Calculated properties

Task: estimate the LAK ΔSCF on r2SCAN geometries result for a Mo atom (bonded to 2 O at 2.06 to 2.09 Å and 9 Mo at 2.64 to 3.48 Å; bonded to the added O; in the electrode's outer plane) at interstitial O (1.5 Å outside the electrode's outer plane) in a stack of Mo(110)/m-HfO$_{2}$(010)/Mo(110) stack with 5.6 extra O atoms per nm² (remark: atoms' shifts narrowly missed their lab check; one small model of the interface).
Answer: core-level Mo 3d binding-energy shift (relative to the same atom without the defect) 0.29 eV

Task: estimate the HSE06 ΔSCF on r2SCAN geometries result for the (Mo$_\text{In}$ + Mg$_\text{In}$) complex in bixbyite indium(III) oxide (charge +2, on the In site with 6 O at 2.18 Å and the In site with 6 O at 2.13 to 2.23 Å, atom: Mo with 6 O at 1.82 to 2.16 Å, part of the defect) (remark: such values missed their lab check, which had only other elements).
Answer: core-level Mo 3d binding-energy shift (relative to Mo on In's site at charge +3) -0.39 eV

Task: estimate the HSE06 ΔSCF on r2SCAN geometries result for C on S's site next to P on S's site in 2H-MoS2 [P63/mmc] (2H polytype, at the measured lattice, charge -1, atom: Mo with 1 C at 2.01 Å, 4 S at 2.38 to 2.39 Å and 1 P at 2.43 Å, 2.0 Å from the defect) (remark: such values missed their lab check, which had only other elements).
Answer: core-level Mo 3d binding-energy shift (relative to the perfect crystal) -0.86 eV